Within DFT-LDA, a 2D sheet of Ge2SbBiSe5 in P3m1, No. 156 (1-layer-thick film) (remark: doubtful) is found to have an electron affinity of 4.76 eV. Within r2SCAN+rVV10, HCdOCl(11-20) surface in P6_3mc, No. 186 (7.3 Å thick) is found to have an electron affinity of 3.89 eV. Within r2SCAN+D4, a 2D sheet of MgIn2Se4 in R-3m, No. 166 (2L) is found to have an electron affinity of 4.57 eV. Within r2SCAN+D4, Li4AgCuSb2(11-20) surface in R3m, No. 160 (9.2 Å thick) is found to have an electron affinity of 3.00 eV. Within r2SCAN+D4, BeZn2SSe2(11-20) surface in P3m1, No. 156 (9.5 Å thick) is found to have an electron affinity of 3.22 eV. Within HSE06 hybrid DFT, GaAl4As5(100) surface in I-4, No. 82 (13.5 Å thick) is found to have an electron affinity of 4.20 eV. PdHfO3(11-20) surface in R-3, No. 148 (5.5 Å thick) was studied in GGA-PBEsol (remark: doubtful: the cells may differ in a second way, such as a distortion that only some of them made, so their differences needn't come from the stated change), where its electron affinity equals 5.07 eV. Al2PAs(100) surface in Pmn2_1, No. 31 (5.9 Å thick) was studied in DFT-LDA, where its electron affinity equals 5.35 eV. Within GGA-PBEsol, trirutile-type MgTa2O6(100) surface (9.5 Å thick) is found to have an electron affinity of 4.85 eV. Within rev-vdW-DF2, a sheet of 2H-WSSe in P63mc (2 layers) (remark: doubtful) is found to have an electron affinity of 3.44 eV. α-quartz GeO2(0001) surface in P3_221, No. 154 (9.6 Å thick) was studied in rev-vdW-DF2, where its electron affinity equals 5.08 eV. Within PBEsol+D3, the (110) surface of zinc-blende AlAs in F-43m (16.2 Å film) is found to have an electron affinity of 4.33 eV. As measured, AlAs (zincblende, F-43m) has an electron affinity of 3.5 eV (298 K). Within PBE+D3(BJ), a 2D sheet of Mg2CaCl6 in C2/m, No. 12 (2L) is found to have an electron affinity of 2.71 eV. Within revTPSS, AlN(10-10) surface (8.1 Å thick) is found to have an electron affinity of 2.89 eV. In the lab, AlN (wurtzite, P63mc) shows an electron affinity of 1.9 eV (298 K). Within HSE06 hybrid DFT, a 2D sheet of TlIn2I3 is found to have an electron affinity of 2.39 eV. SnGeO4(010) surface in P2_1/c, No. 14 (7.0 Å thick) was studied in GGA-PBEsol, where its electron affinity equals 6.26 eV. The (100) surface of Sr2TiSnO6 in I4/m (8.5 Å film) was studied in GGA-PBEsol, where its electron affinity equals 3.97 eV. Within GGA-PBEsol, TaNbO5(100) surface in Pmn2_1, No. 31 (9.5 Å thick) is found to have an electron affinity of 3.96 eV. In3GaAs2Sb2(010) surface in Cm, No. 8 (4.4 Å thick) was studied in r2SCAN meta-GGA, where its electron affinity equals 3.65 eV. wurtzite AlSb(11-20) surface (6.5 Å thick) was studied in r2SCAN meta-GGA, where its electron affinity equals 4.46 eV. As measured, AlSb (zincblende, F-43m) has an electron affinity of 3.65 eV. SnGe2Se3(11-20) surface in P3m1, No. 156 (8.0 Å thick) was studied in HSE06 hybrid DFT, where its electron affinity equals 3.90 eV. Within HSE06 hybrid DFT, a sheet of r-BN in R3m (3 layers) (remark: doubtful) is found to have an electron affinity of 1.08 eV. Experiment gives BN (cubic, F-43m) an electron affinity of -0.3 eV. Within SCAN, B1 PbSe(001) surface (12.2 Å thick) is found to have an electron affinity of 3.43 eV. As measured, PbSe (Fm-3m) has an electron affinity of 4.2 eV. Ga3PSb2(010) surface in Imm2, No. 44 (12.7 Å thick) was studied in GGA-PBEsol, where its electron affinity equals 4.35 eV.